r2SCAN+rVV10 run on polar orthorhombic Hf₀.₅Zr₀.₅O₂ (space group 29) with a cation-site Ti fraction of 6.25%, +2% biaxially strained (001) film, disorder represented by a single Hf₁₅Zr₁₅Ti₂O₆₄ SQS, concerted polarization flip, polar and spacer layers exchanging roles finished: average anion displacement during polarization switching, measured against the cations = 0.486 Å, effective charge of an anion over its travel = -1.87 e